First-principles data

4H-silicon carbide, Be–B defect pair ($\mathrm{Be_{Si}}$–$\mathrm{B_{C}}$), 4H polytype, charge -2, spin 1/2, on the hexagonal site of Si and the quasi-cubic site of C, about Cs symmetry, nucleus: C with 3 Si at 1.84 Å and 1 Be at 1.85 Å, 3.13 Å from the atom with the most spin by hybrid DFT (HSE06) => A(¹³C) principal value (smallest in magnitude) 9.07 MHz, A(¹³C) principal value (second largest in magnitude) 9.73 MHz, ¹³C hyperfine tensor eigenvalue with the largest absolute value 18.0 MHz, core-polarization correction to the ¹³C Fermi-contact hyperfine coupling -2.37 MHz
C (carbon) (Fd-3m, #227), S–Mg defect pair ($\mathrm{S_{C}}$–$\mathrm{Mg_{C}}$), charge +1, spin 1/2, about C3v symmetry, nucleus: C with 4 C at 1.51 to 1.55 Å, 2.31 Å from the atom with the most spin, mean of 6 alike by hybrid DFT (HSE06) => A(¹³C) principal value (smallest in magnitude) 6.74 MHz, A(¹³C) principal value (second largest in magnitude) 6.94 MHz, ¹³C hyperfine tensor eigenvalue with the largest absolute value 11.0 MHz, core-polarization correction to the ¹³C Fermi-contact hyperfine coupling -1.20 MHz